DFT results

crystal  space group  case  functional  shortest bond length of Al at the dislocation core in the -1 charge state [Å]  Löwdin charge on Al at the dislocation core in charge state -1 [e]  distance r from the core center, most stable site, charge state -1 [Å]  excess Voronoi volume of its most stable site in the clean dislocation core, for charge state -1 [%]
silicon (Si)  Fd-3m, no. 227  Al_Si at the 60° perfect dislocation, Burgers vector 1/2⟨110⟩, line along ⟨110⟩, glide plane (111), core structure: glide set, with a 5/7 ring and its core atoms paired along the line, one defect per 15.4 Å of line  r²SCAN  2.44  0.05  3.7  13.2